Computed values

ordered W₀.₇₅Mo₀.₂₅S₁.₇₅Se₀.₂₅ (space group P3m1)
functional: optB88-vdW
remark: doubtful: it includes the strain energy of another functional's geometry
formation energy: -0.98 eV per atom

KSbO₂ (space group R3̄m)
functional: DFT-r2SCAN
formation energy: -1.22 eV per atom

Ag₆YLu (space group R3̄m)
functional: DFT-r2SCAN
remark: doubtful: it includes the strain energy of another functional's geometry
formation energy: -0.20 eV per atom

Ag2PdAl (space group F-43m)
functional: DFT-r2SCAN
formation energy: -0.27 eV per atom